Simulation summary

clean Ru(0001) surface, reaction Ru(chd)(CO)3 → C9H7O3Ru* + H* (by C-H scission; Ru(chd)(CO)3 = tricarbonyl(1,3-cyclohexadiene)ruthenium) at a full inhibitor layer of acetylacetone (enol) (bound by Hacac → C5H7O2* + ½ H2; 2.5 per nm²), less one molecule per cell,, simulation cell cross-section 1.57 nm² | optB88-vdW//r2SCAN+rVV10 (remark: not checked against measurements) | transition-state energy (relative to the separated reactants): -1.34 eV | activation barrier (from the adsorbed state): 1.14 eV | shift of the transition-state energy by the inhibitor (inhibited less uninhibited surface, each at its best site): 0.80 eV | reaction energy (from the separated reactants to the adsorbed products): -2.04 eV
bare Mo(110), reaction Ru(EtCp)2 → C14H17Ru* + H* (by C-H scission; Ru(EtCp)2 = bis(ethylcyclopentadienyl)ruthenium) at a full inhibitor layer of pyridine (bound by pyridine → C5H4N* + ½ H2; 4.6 per nm²), less one molecule per cell,, 1.54 nm² cell | optB88-vdW//r2SCAN+rVV10 (remark: not checked against measurements; the inhibitors move aside, over an unknown barrier) | transition-state energy (relative to the separated reactants): 0.08 eV | activation barrier (from the adsorbed state): 1.18 eV | shift of the transition-state energy by the inhibitor (inhibited less uninhibited surface, each at its best site): 2.56 eV | reaction energy (from the separated reactants to the adsorbed products): -0.78 eV
OH-terminated amorphous Al₂O₃ (7.2 OH nm⁻²), reaction O-H* + Mo(NtBu)2(NMe2)2 → O-Mo(NtBu)2(NMe2)* + HNMe2 (Mo(NtBu)2(NMe2)2 = bis(tert-butylimido)bis(dimethylamido)molybdenum) at a full inhibitor layer of ethanol (bound by EtOH + OH* → C2H5O* + H2O; 5.4 per nm²), less one molecule per cell,, simulation cell cross-section 1.11 nm² | HSE06-D3(BJ)//r2SCAN+rVV10 (remark: not checked against measurements; one patch of a glass that a learned potential made; the slab has a lower form; the top may be a constrained point on the way into the layer) | transition-state energy (relative to the separated reactants): 1.33 eV | shift of the transition-state energy by the inhibitor (inhibited less uninhibited surface, each at its best site): 2.54 eV
a-Si₃N₄ with 4.3 NH₂/nm² and 4.3 NH/nm², reaction N-H* + Ru(tmm)(CO)3 → N-Ru(CO)3(tmm·H)* (Ru(tmm)(CO)3 = tricarbonyl(trimethylenemethane)ruthenium) at a full inhibitor layer of acetic acid (bound by AcOH + NH2* → C2H3O2* + NH3; 4.3 per nm²), less one molecule per cell,, simulation cell cross-section 1.16 nm² | optB88-vdW//r2SCAN+rVV10 (remark: not checked against measurements; from a constrained structure, not a true saddle; its edge-sharing tetrahedra may be unusually reactive; one patch of a glass that a learned potential made; the slab has a lower form; the true top may be higher) | transition-state energy (relative to the separated reactants): 0.57 eV | activation barrier (from the adsorbed state): 1.40 eV | shift of the transition-state energy by the inhibitor (inhibited less uninhibited surface, each at its best site): 0.44 eV
clean W(110) surface, reaction Mo(CO)6 → Mo(CO)5* + CO* at a full inhibitor layer of thiophene (bound by thiophene → C4H4S*; 2.7 per nm²), simulation cell cross-section 1.48 nm² | rev-vdW-DF2//r2SCAN+rVV10 (remark: not checked against measurements; the top may be a constrained point on the way into the layer) | transition-state energy (relative to the separated reactants): 0.40 eV | shift of the transition-state energy by the inhibitor (inhibited less uninhibited surface, each at its best site): 5.24 eV
a-Si:H (10% H, H₁₂Si₁₀₈ cell), reaction Si-H + HF → Si-F + H2 of one molecule with one Si-H bond, at one 1.49 Å bond picked as typical, with the attacked Si bonded to 2 H and 2 Si, and the leaving H to 1 Si | rev-vdW-DF2 on r2SCAN+rVV10 geometries (remark: barely checked against measurements; a learned potential made the glass; some cells of the glass have a lower form; probably about 0.2 eV too low, to judge by coupled cluster on molecules) | transition-state energy (relative to the free gas and the empty glass): 1.22 eV
OH-terminated amorphous TiO₂ (4.1 OH nm⁻²), reaction O-H* + Hf(NMe2)4 → O-Hf(NMe2)3* + HNMe2 (Hf(NMe2)4 = tetrakis(dimethylamido)hafnium) at a full inhibitor layer of trimethoxy(propyl)silane (bound by Si(nPr)(OMe)3 + H* → SiC5H13O2* + CH4O; 2.0 per nm²), simulation cell cross-section 1.46 nm² | r2SCAN+rVV10 (remark: not checked against measurements; from a constrained structure, not a true saddle; one patch of a glass that a learned potential made; other bonds change too; the top may be a constrained point on the way into the layer) | transition-state energy (relative to the separated reactants): -0.19 eV | activation barrier (from the adsorbed state): 0.70 eV | shift of the transition-state energy by the inhibitor (inhibited less uninhibited surface, each at its best site): 1.99 eV
non-crystalline RuO₂ skin on Ru(0001) carrying 3.8 OH groups per nm² (native oxide of ruthenium, modelled), reaction Ru(tmm)(CO)3 → Ru(tmm)(CO)2* + CO (Ru(tmm)(CO)3 = tricarbonyl(trimethylenemethane)ruthenium) at a full inhibitor layer of (dimethylamino)trimethylsilane (bound by SiMe3(NMe2) + H* → SiC3H9* + C2H7N; 2.5 per nm²), less one molecule per cell,, simulation cell cross-section 1.57 nm² | rev-vdW-DF2//r2SCAN+rVV10 (remark: not checked against measurements; from a constrained structure, not a true saddle; its electronic state is in doubt; one patch of a glass that a learned potential made; the true top may be higher) | transition-state energy (relative to the separated reactants): 0.89 eV | activation barrier (from the adsorbed state): 1.07 eV | shift of the transition-state energy by the inhibitor (inhibited less uninhibited surface, each at its best site): 0.30 eV
Si(100)-(2×1), with one H on each dimer atom, reaction Si-H* + Hf(MeCp)2Me2 → Si-Hf(MeCp)2Me* + CH4 (Hf(MeCp)2Me2 = dimethylbis(methylcyclopentadienyl)hafnium), 1.18 nm² cell | ωB97M-V//r2SCAN+rVV10 (remark: r2SCAN+rVV10 missed its lab check on barriers) | transition-state energy (relative to the separated reactants): 0.50 eV
amorphous HfO2 with 6.7 OH per nm², reaction Hf(NMe2)4 → HfC8H24N4(H)* (in which the surface's O-H bond parts, with what it took from the surface in brackets; Hf(NMe2)4 = tetrakis(dimethylamido)hafnium), 1.19 nm² cell | ωB97M-V//r2SCAN+rVV10 (remark: r2SCAN+rVV10 missed its lab check on barriers; from a constrained structure, not a true saddle; one patch of a glass that a learned potential made) | transition-state energy (relative to the separated reactants): -2.64 eV
amorphous Si₂N₂O surface with 1.7 NH₂/nm², 3.4 OH/nm² and 3.4 NH/nm², etch step (*NH)2(*O)Si(OH) + HCl(g) → (*NH)(*O)SiCl(OH) + *NH2 (HCl breaking the Si-N back bond), Si center, neighbors before reaction O (1.62 Å), O (1.66 Å), N (1.70 Å) and N (1.73 Å), scission of the 1.73 Å bond, 1.18 nm² cell | r2SCAN+rVV10 (remark: this method missed its lab check on barriers; a higher saddle may lie on the way; its edge-sharing tetrahedra may be unusually reactive; one patch of a glass that a learned potential made; one site of one small amorphous model; the saddle covers only a later part of the step; the surface is metastable, as it has a lower form) | transition-state energy (relative to the separated reactants): 0.04 eV
low-cristobalite SiO₂(101) carrying 4.9 single (non-geminal) silanols per nm², reaction O-[C3H9Si]* + MoO2Cl2 → O-MoOCl2(O[C3H9Si])* at a full inhibitor layer of (dimethylamino)trimethylsilane (bound by SiMe3(NMe2) + H* → SiC3H9* + C2H7N; 2.5 per nm²), simulation cell cross-section 1.63 nm² | r2SCAN+rVV10 (remark: not checked against measurements) | transition-state energy (relative to the separated reactants): 1.43 eV | activation barrier (from the adsorbed state): 1.85 eV | reaction energy (from the separated reactants to the adsorbed products): -0.52 eV
clean TiN(100), reaction Ru(PhEt)(Et-chd) → Ru(PhEt)* + Et-chd* (Ru(PhEt)(Et-chd) = (1-ethyl-1,4-cyclohexadiene)(ethylbenzene)ruthenium) at a full inhibitor layer of acetylacetone (enol) (bound by Hacac → C5H7O2* + ½ H2; 3.4 per nm²), simulation cell cross-section 1.78 nm² | rev-vdW-DF2//r2SCAN+rVV10 (remark: not checked against measurements; a surface atom is drawn up, over an unknown barrier; from a constrained structure, not a true saddle; its electronic state is in doubt) | transition-state energy (relative to the separated reactants): 6.53 eV | activation barrier (from the adsorbed state): 7.12 eV | shift of the transition-state energy by the inhibitor (inhibited less uninhibited surface, each at its best site): 6.14 eV
organosilicate glass (SiCOH) with two methyl groups to three Si (modelled as Si27C18O45H54), reaction Si-O + H2S → Si-SH + H-O of one molecule with one Si-O bond, at one 1.62 Å bond picked as typical, with the attacked Si bonded to 3 O and 1 C, and the leaving O to 2 Si at an angle of 150° to the bond | r2SCAN+rVV10 (remark: barely checked against measurements; the glass is a bond-switching model; probably about 0.2 eV too low, to judge by coupled cluster on molecules) | transition-state energy (relative to the free gas and the empty glass): 1.86 eV | activation barrier (from the molecule's lowest state beside the bond): 2.21 eV
clean Cu(111) surface, reaction [C5H9O2]* + Hf(NMe2)4 → NMe2* + [C5H9O2]Hf(NMe2)3* (Hf(NMe2)4 = tetrakis(dimethylamido)hafnium) at a full inhibitor layer of pivalic acid (bound by tBuCOOH → C5H9O2* + ½ H2; 3.4 per nm²), less one molecule per cell,, simulation cell cross-section 1.48 nm² | r2SCAN+rVV10 (remark: not checked against measurements; an unconfirmed saddle) | transition-state energy (relative to the separated reactants): -0.24 eV | activation barrier (from the adsorbed state): 1.59 eV
OH-terminated amorphous Ta₂O₅ (4.7 OH nm⁻²), reaction O-[C5H13O2Si]* + MoO2Cl2 → O-MoO2Cl* + [C5H13O2Si]Cl at a full inhibitor layer of trimethoxy(propyl)silane (bound by Si(nPr)(OMe)3 + H* → SiC5H13O2* + CH4O; 1.6 per nm²), less one molecule per cell,, simulation cell cross-section 1.27 nm² | r2SCAN+rVV10 (remark: not checked against measurements; an unconfirmed saddle; one patch of a glass that a learned potential made; the slab has a lower form) | transition-state energy (relative to the separated reactants): 0.75 eV | activation barrier (from the adsorbed state): 1.92 eV
Si₂₈B₆P₄O₇₅ model of BPSG with three B and two P for every 14 Si, reaction Si-O + NH3 → Si-NH2 + H-O of one molecule with one Si-O bond, one site selected for low TS energy, d(Si–O) = 1.63 Å, ∠Si–O–P = 151°, attacked Si with 4 O neighbors, leaving O with 1 P and 1 Si | r2SCAN+rVV10 (remark: barely checked against measurements; the glass is a bond-switching model; probably about 0.2 eV too low, to judge by coupled cluster on molecules) | transition-state energy (relative to the free gas and the empty glass): 0.10 eV | activation barrier (from the molecule's lowest state beside the bond): 0.64 eV
amorphous SiOCN with 11 at.% H (Si₄₀O₄₀N₁₈C₁₀H₁₄ model), reaction Si-N + H2O → Si-OH + H-N of one molecule with one Si-N bond, minimum over the sampled bonds of this type | r2SCAN+rVV10 (remark: barely checked against measurements; the glass is a bond-switching model; probably about 0.2 eV too low, to judge by coupled cluster on molecules; the attacked bond doesn't fully break) | transition-state energy (relative to the free gas and the empty glass): 0.11 eV
non-crystalline SiC hydrogenated to 42 at.% H (cell formula Si₄₀C₄₄H₆₀), reaction Si-Si + HF → Si-F + H-Si of one molecule with one Si-Si bond, at one 2.49 Å bond picked for a low product, with the attacked Si bonded to 1 H, 2 C and 1 Si, and the leaving Si to 3 C and 1 Si at angles of 98°, 107° and 135° to the bond | PBE0-D3(BJ) on r2SCAN+rVV10 geometries (remark: barely checked against measurements; the glass is a bond-switching model; probably about 0.2 eV too low, to judge by coupled cluster on molecules) | transition-state energy (relative to the free gas and the empty glass): 1.83 eV | activation barrier (from the molecule's lowest state beside the bond): 2.07 eV
phosphosilicate glass with one P to eight Si (modelled as Si32P4O74), reaction P-O + NH3 → P-NH2 + H-O of one molecule with one P-O bond, at one 1.55 Å bond picked as typical, with the attacked P bonded to 4 O, and the leaving O to 1 P and 1 Si at an angle of 147° to the bond | r2SCAN on r2SCAN+rVV10 geometries (remark: barely checked against measurements; the glass is a bond-switching model; probably about 0.2 eV too low, to judge by coupled cluster on molecules) | transition-state energy (relative to the free gas and the empty glass): 1.80 eV | activation barrier (from the molecule's lowest state beside the bond): 1.93 eV
a-SiCN:H with 39 at.% H (modeled as Si₃₆N₂₂C₂₈H₅₄), reaction Si-N + NH3 → Si-NH2 + H-N of one molecule with one Si-N bond, mean value for 3 representative bonds | rev-vdW-DF2 on r2SCAN+rVV10 geometries (remark: barely checked against measurements; the glass is a bond-switching model; probably about 0.2 eV too low, to judge by coupled cluster on molecules; at some sites the attacked bond doesn't fully break; at some sites a higher saddle may lie on the way) | transition-state energy (relative to the free gas and the empty glass): 2.28 eV | activation barrier (from the molecule's lowest state beside the bond): 2.42 eV
hydrogenated silicon nitride glass (SiN:H, H atomic fraction 20%) represented by Si₄₄N₆₂H₂₆, reaction Si-H + H2O → Si-OH + H2 of one molecule with one Si-H bond, one representative scissile bond of 1.47 Å, first coordination shells: 1 H and 3 N around the attacked Si, 1 Si around the leaving H | PBE0-D3(BJ) on r2SCAN+rVV10 geometries (remark: barely checked against measurements; the glass is a bond-switching model; probably about 0.2 eV too low, to judge by coupled cluster on molecules) | transition-state energy (relative to the free gas and the empty glass): 1.54 eV | activation barrier (from the molecule's lowest state beside the bond): 2.31 eV
bare Pt(111), reaction Ru(tmm)(CO)3 → C7H5O3Ru* + H* (by C-H scission; Ru(tmm)(CO)3 = tricarbonyl(trimethylenemethane)ruthenium) at a full inhibitor layer of butanethiol (bound by BuSH → C4H9S* + ½ H2; 5.4 per nm²), less one molecule per cell,, 1.67 nm² cell | optB88-vdW//r2SCAN+rVV10 (remark: not checked against measurements; an unconfirmed saddle) | transition-state energy (relative to the separated reactants): 0.61 eV | activation barrier (from the adsorbed state): 1.41 eV | shift of the transition-state energy by the inhibitor (inhibited less uninhibited surface, each at its best site): 2.82 eV